Calculated properties

Calculations on KLaRu2O6 (space group I-42m) (-0.75% biaxial strain parallel to (001)) with r²SCAN yield a density of states within about 0.2 eV of the Fermi level of 0.265 states/eV per atom, a spin polarisation near the Fermi level of -90.83 %, a largest spin moment on one atom of 1.401 μB, an energy relative to the unstrained cell of 1.640 meV/atom and a mean in-plane stress, positive in tension of -2.646 GPa.
Calculations on Pd2AgLi (space group Fm-3m) (keeping the Pd2AgCu lattice) with r²SCAN (remark: doubtful) yield a density of states within about 0.2 eV of the Fermi level of 0.281 states/eV per atom.
With LDA, we obtain for TiPtSe4 (space group P-3m1) (+2% biaxial strain parallel to (0001)) a density of states within about 0.2 eV of the Fermi level of 0.336 states/eV per atom.
Calculations on Sr2CoWS6 (space group Fm-3m) (at 2 GPa) with rVV10 (remark: doubtful) yield a density of states within about 0.2 eV of the Fermi level of 0.365 states/eV per atom and a spin polarisation near the Fermi level of 16.39 %.
With AM05, we obtain for IrCoNiSi6 (space group I4mm) (-1.5% biaxial strain in the (001) plane) a density of states within about 0.2 eV of the Fermi level of 0.275 states/eV per atom.
Calculations on Pd6GeSi2 (space group P-6) (pressurized to 6 GPa) with PBE yield a density of states within about 0.2 eV of the Fermi level of 0.235 states/eV per atom.
With WC, we obtain for Zn2PbSb (space group Pm) a density of states within about 0.2 eV of the Fermi level of 0.404 states/eV per atom and a mean Fermi velocity of 9.362 10⁵ m/s.
Calculations on A15 Ta3Ge (space group Pm-3n) with revTPSS yield a density of states within about 0.2 eV of the Fermi level of 1.075 states/eV per atom.
With revTPSS, we obtain for WMoN2 (space group P3m1) a density of states within about 0.2 eV of the Fermi level of 0.338 states/eV per atom.
Calculations on bcc W with PBE yield a density of states within about 0.2 eV of the Fermi level of 0.459 states/eV per atom, a mean Fermi velocity of 8.011 10⁵ m/s, a shear modulus (Hill average) of 150.0 GPa, a Young's modulus (Hill average) of 386.4 GPa, an elastic constant C11 of 514.2 GPa and an elastic constant C12 of 199.3 GPa. Measurements on it find a shear modulus of 157 GPa (polycrystal, 298 K, typical value, isotropic), a Young's modulus of 407 GPa (bcc, 298 K), a C11 of 501 GPa (bcc, single crystal, 298 K) and a C12 of 199 GPa (single crystal, 298 K).
Calculations on LiInSnSb2 (space group P-4m2) with PBEsol yield a density of states within about 0.2 eV of the Fermi level of 0.422 states/eV per atom.
With r²SCAN, we obtain for Mn6AlGaC2 (space group Fm-3m) (no spin) a density of states within about 0.2 eV of the Fermi level of 1.643 states/eV per atom.